Computed values

WZn$_2$MgP$_4$ (I$\bar{4}$2m, tetragonal) by DFT-LDA → energy of formation -0.04 eV per atom
Sn$_2$CdBeSb$_4$ (I$\bar{4}$2m, tetragonal) by AM05 (remark: doubtful: it includes the strain energy of another functional's geometry) → energy of formation 0.02 eV per atom
ordered Ga$_{0.25}$Al$_{0.75}$As$_{0.25}$Sb$_{0.75}$ (P3m1, trigonal) by PBEsol+D3(BJ) → energy of formation -0.06 eV per atom
HgAt (F-43m) by LAK → energy of formation -0.11 eV per atom